DFT results

According to PBEsol, a Ge3Si2Sn(010) slab in Imm2, no. 44 (12.0 Å layer with hydrogen surface passivation) (remark: doubtful: it includes the strain energy of another functional's geometry) has a surface energy referenced to the bulk and molecular H2 of 0.259 J/m^2.
At the RPBE level, a Si3Sn(100) slab in Pmma, no. 51 (4.0 Å layer with hydrogen surface passivation) (remark: doubtful: it includes the strain energy of another functional's geometry) shows a surface energy referenced to the bulk and molecular H2 of 0.123 J/m^2.
At the r2SCAN level, a 3C-silicon carbide(110) slab in F-43m, no. 216 (10.8 Å layer with hydrogen surface passivation) (remark: doubtful: it includes the strain energy of another functional's geometry) shows a surface energy referenced to the bulk and molecular H2 of -0.031 J/m^2.
According to PET-OMat-S (machine-learned potential), a GeSi(11-20) slab in R-3m, no. 166 (7.9 Å layer with hydrogen surface passivation) has a surface energy referenced to the bulk and molecular H2 of 0.136 J/m^2.
At the LDA level, the (10-10) surface of Ge3Si in P63mc (3.4 Å film, hydrogen-capped) (remark: doubtful: it includes the strain energy of another functional's geometry) shows a surface energy referenced to the bulk and molecular H2 of 0.121 J/m^2.
According to PET-OMat-S (machine-learned potential), the (10-10) surface of hexagonal diamond Si in P63/mmc (6.6 Å film, hydrogen-capped) has a surface energy referenced to the bulk and molecular H2 of 0.078 J/m^2.
At the PBE level, a zinc-blende tin carbide(110) slab (7.2 Å layer with hydrogen surface passivation) shows a surface energy referenced to the bulk and molecular H2 of -0.240 J/m^2.
At the PBEsol level, a germanium(001) slab (14.4 Å layer with hydrogen surface passivation) (remark: doubtful: it includes the strain energy of another functional's geometry) shows a surface energy referenced to the bulk and molecular H2 of 0.480 J/m^2.
According to PBE, a GeSi2Sn(11-20) slab in R3m, no. 160 (4.1 Å layer with hydrogen surface passivation) has a surface energy referenced to the bulk and molecular H2 of 0.166 J/m^2.
At the PBE level, an alpha-tin(110) slab in Fd-3m, no. 227 (9.2 Å layer with hydrogen surface passivation) (remark: doubtful: it includes the strain energy of another functional's geometry) shows a surface energy referenced to the bulk and molecular H2 of 0.491 J/m^2.
According to PBEsol, a GeSn(0001) slab in P-6m2, no. 187 (21.6 Å layer with hydrogen surface passivation) (remark: doubtful: it includes the strain energy of another functional's geometry) has a surface energy referenced to the bulk and molecular H2 of 0.406 J/m^2.
According to PET-OMat-S (machine-learned potential), the (110) surface of C in Fd-3m (20.1 Å film, hydrogen-capped) has a surface energy referenced to the bulk and molecular H2 of -0.987 J/m^2.
According to PBE, a GeSiSn2(11-20) slab in R3m, no. 160 (6.4 Å layer with hydrogen surface passivation) (remark: doubtful: it includes the strain energy of another functional's geometry) has a surface energy referenced to the bulk and molecular H2 of 0.360 J/m^2.
At the PBE level, a Ge2SiSn(11-20) slab in R3m, no. 160 (4.1 Å layer with hydrogen surface passivation) (remark: doubtful: it includes the strain energy of another functional's geometry) shows a surface energy referenced to the bulk and molecular H2 of 0.237 J/m^2.
At the PBEsol level, a Ge4SiSn(010) slab in Imm2, no. 44 (6.2 Å layer with hydrogen surface passivation) shows a surface energy referenced to the bulk and molecular H2 of 0.340 J/m^2.
At the r2SCAN+rVV10 level, the (11-20) surface of SnGe3 in R3m (6.3 Å film, hydrogen-capped) (remark: doubtful: it includes the strain energy of another functional's geometry) shows a surface energy referenced to the bulk and molecular H2 of 0.438 J/m^2.